An As atom (bonded to 1 F at 1.89 Å, 1 Ga at 2.41 Å and 1 In at 2.65 Å; bonded to the added F; 0.7 Å into the In0.5Ga0.5As from the interface) at an As dangling bond (backed by two Ga and one In) with added F (charge 0; 0.9 Å into the In0.5Ga0.5As from the interface) in a stack of In0.5Ga0.5As(110)–Al2O3 interface structure was studied in r²SCAN ΔSCF on HSE06 geometries (remark: atoms' shifts narrowly missed their lab check; one small model of the interface; the alloy is an ordered stand-in), where its As 3d CLS vs. the mean BE in the defect-free In0.5Ga0.5As interior equals 1.15 eV.
Within r²SCAN ΔSCF, H in an interstitial position adjacent to C on the As site in zinc-blende AlAs in No. 216 (charge -2, atom: As with 4 Al at 2.44 to 2.74 Å, 3.8 Å from the defect) (remark: such values missed their lab check; one k-point can split like atoms by about 0.3 eV) is found to have an As 3d binding energy shift with respect to the pristine bulk of -0.88 eV, an As 3d initial-state CLS vs. defect-free bulk of -0.83 eV and a final-state contribution to the As 3d core-level shift relative to the perfect crystal of -0.05 eV.
A vacancy on the Te sublattice adjacent to As on the Te site in zinc-blende CdTe in No. 216 (charge +1, atom: As with 4 Cd at 2.54 to 2.61 Å, part of the defect) was studied in HSE06 ΔSCF on r²SCAN geometries (remark: such values missed their lab check), where its As 3d core-level binding energy shift relative to substitutional As on the Te site in charge state -1 equals 0.61 eV.
Within HSE06 ΔSCF on r²SCAN geometries, a vacancy on the In sublattice adjacent to Si on the In site in CuAu-type In0.5Ga0.5As (In and Ga in alternate (001) planes (the real alloy is mostly random), charge -2, atom: As with 2 Ga at 2.45 Å and 1 In at 2.61 Å, 2.2 Å from the defect) (remark: such values missed their lab check; one k-point can split like atoms by about 0.3 eV) is found to have an As 3d binding energy shift with respect to the pristine bulk of -0.98 eV.
Within PBEsol ΔSCF on r²SCAN geometries, Be on the Ga site in zinc-blende GaAs (charge -1, atom: As with 1 Be at 2.30 Å and 3 Ga at 2.45 Å, 2.3 Å from the defect) (remark: such values missed their lab check; one k-point can split like atoms by about 0.3 eV) is found to have an As 3d binding energy shift with respect to the pristine bulk of -0.41 eV.